Calculated properties

r²SCAN run on L12 Cu3Ag (Pm-3m), (1 1 1) face, terminated by Cu3Ag over Cu3Ag finished: work function = 4.67 eV
r²SCAN run on TmTl (Pm-3m), (1 0 0) face, terminated by Tl over Tm finished: work function = 4.04 eV
r²SCAN run on FeTi2(PO4)3 (R-3c), (10-14) face, terminated by O over TiO finished: work function = 4.60 eV
r²SCAN run on A15 Nb3Sn (Pm-3n), (211) surface, ending in Nb over NbSn finished: work function = 3.97 eV
r²SCAN run on ZrRuIrGa (F-43m), (1 0 0) face, terminated by RuIr over ZrGa finished: work function = 4.22 eV
r²SCAN run on Ni2ZrSb (P6_3/mmc), (10-10) face, terminated by a half-occupied layer of Sb over Ni2Zr finished: work function = 4.82 eV
r²SCAN run on Sr3Cr2O8 (R-3m), (10-11) face, terminated by Sr over Sr and O finished: work function = 1.54 eV
r²SCAN run on La9AlSn2 (P4/mmm), (1 0 1) face, terminated by LaAl over 2 La finished: work function = 2.92 eV